First-principles data

Hg2Mg2S3Te (space group Cm); SCAN (remark: doubtful: it includes the strain energy of another functional's geometry); enthalpy of formation -0.80 eV/atom
KAgO2 (space group Cmcm); TPSS (remark: doubtful: it includes the strain energy of another functional's geometry); enthalpy of formation -0.68 eV/atom
TaIr (space group P4/nmm); rSCAN (remark: doubtful: it includes the strain energy of another functional's geometry); enthalpy of formation -0.42 eV/atom
InAl2AsSb2 (space group Cm); DFT (PBEsol); enthalpy of formation -0.17 eV/atom
NdCuPb (space group P63/mmc); SevenNet-0 (machine-learned potential) (remark: not the ground state); enthalpy of formation -0.39 eV/atom
Na2GeMoN4 (space group I-4); RPA@r²SCAN; enthalpy of formation -0.30 eV/atom
ZrSnPtS6 (space group P3m1); rev-vdW-DF2; enthalpy of formation -0.90 eV/atom
CoPdSi2 (space group Pmc21); LAK; enthalpy of formation -0.25 eV/atom
YbCoIn5 (space group P4/mmm); DFT (PBEsol); enthalpy of formation -0.28 eV/atom
Co2Mg3 (space group P-3m1); rMS-RPBEl (remark: doubtful); enthalpy of formation 0.28 eV/atom
LaKF4 (space group P4/mmm); WC; enthalpy of formation -3.71 eV/atom
Ba2Li3Se2Te2 (space group I4/mmm); DFT (PBEsol); enthalpy of formation -1.22 eV/atom